| crystal | symmetry | case | method | result |
|---|---|---|---|---|
| ThCr2Si2-type BaCo$_2$As$_2$ (101) surface | - | d$_{slab}$ = 7.6 Å | DFT-PBE | E$_{vac}$ − E$_F$ 3.68 eV |
| calcium cadmium chloride CaCdCl$_4$ | C2/m | - | PET-OMat-S+D3(BJ) (machine-learned potential) | shear modulus (VRH average) 9.20 GPa; Young's modulus (Voigt–Reuss–Hill average) 23.74 GPa |